First-principles data

| Formula | Space group | Theory | net magnetic moment μ [μB/atom] |
|---|---|---|---|
| CdKCsSiS4 | I-4, #82 | r2SCAN | 0.00 |
| SnRuTiMg | F-43m, #216 | r2SCAN | 0.00 |
| KNaB2C2N2H6 | P-3m1, #164 | HSE06 | 0.00 |
| CuTh2PN2 | P63/mmc | r2SCAN | 0.00 |
| rubidium thiocyanate (RbSCN) | Ima2, #46 | r²SCAN+rVV10 | 0.00 |
| TaYC2 | R-3m, #166 | r2SCAN | 0.00 |
| NiAs-type RhBi | P63/mmc | r2SCAN | 0.00 |
| ScCuBa2O4 | P4/mmm, #123 | r2SCAN | 0.00 |
| CaMg4Pb2Ge | Amm2 | r2SCAN | 0.00 |
| ScCa2AsS2 | I4/mmm, #139 | HSE06 | 0.00 |
| α-lead fluoride | - | r²SCAN+rVV10 | 0.00 |
| RhGaO3 | R-3, #148 | r2SCAN | 0.00 |
| LaFrO2 | R3m, #160 | HSE06 | 0.00 |
| MgHfRh2 | Fm-3m | r2SCAN | 0.00 |
| GeWO4 | C2/m, #12 | r²SCAN+U | 0.00 |
| Pd2Ti3Si3 | Cmcm, #63 | r2SCAN | 0.00 |